DFT results

## InGaZnO4 with an amorphous structure, mean spectrum of 8 random O atoms, defect-free, melt-quenched sample 5, broadened by 1 eV, energy scale aligned to the experimental peak of ZnO
r2SCAN with a full core hole results
remark: such values missed their lab check; a learned potential made the glass
leading-edge position of the O K-edge XAS at σ_abs = 0.25 Mb: 532.15 eV
O K-edge absorption centroid position in the 528–548 eV window: 538.53 eV
energy position of peak 1 of 2 in the O K-edge X-ray absorption near-edge structure: 534.5 eV
energy of the 2nd of 2 peaks in the O K-edge XANES: 538.1 eV